* monoclinic diniobium pentoxide (space group No. 8): DFT (PBEsol) static permittivity 50.4 [experiment: Nb2O5 (amorphous): static permittivity = 40]
* BaPdSnBi (space group Cmcm): r²SCAN+rVV10 net moment 0.00 μB per atom
* tetragonal YNi₄P₂ (space group No. 136): r2SCAN meta-GGA bulk modulus 182 GPa
* monoclinic Li₁₀Hf₂MoN₈ (space group No. 4): r2SCAN meta-GGA density-of-states mass of the electrons 2.42 mₑ, electron mass in the lightest direction 0.65 mₑ, electron mass in the heaviest direction 18.79 mₑ, electrons' distance to the next band at their edge 0.09 eV, density-of-states mass of the holes 1.86 mₑ, hole mass in the lightest direction 0.44 mₑ
* hexagonal NaGeN (space group No. 186): r2SCAN meta-GGA mean electron mass 0.27 electron masses
* orthorhombic Ba₂Mg₂GeN₄ (space group No. 72): HSE06 hybrid DFT calculated band gap 2.90 eV
* orthorhombic RbKAsP₂ (space group No. 69): an independent-particle absorption spectrum (r²SCAN+rVV10, shifted to HSE06's gap) limiting solar efficiency of a film 50 nm thick 15.1 %, birefringence at 589 nm 2.732, refractive index at 589 nm 3.19, calculated height of the onset of absorption above the band gap 0.28 eV
* tetragonal LiCaSb₂ (space group No. 129): r²SCAN+rVV10 density 4.76 g/cm³, energy above competing phases 126 meV/atom, cohesive energy 3.06 eV/atom, states at Fermi level 0.54 per eV per atom
* triclinic BiAlBr₆ (space group No. 2): r²SCAN+rVV10 energy of formation -1.03 eV per atom
* cubic LaPtSn (space group No. 216): r²SCAN+rVV10 density 9.43 g/cm³, cohesive energy 5.60 eV/atom, states at Fermi level 1.447 per eV per atom
* ScOI (space group C2/m): evGW0 from PBE least direct gap by evGW0 5.01 eV
* triclinic Bi₈GaB₂₃S₄₈ (space group No. 1): r2SCAN meta-GGA net moment 0.00 μB per atom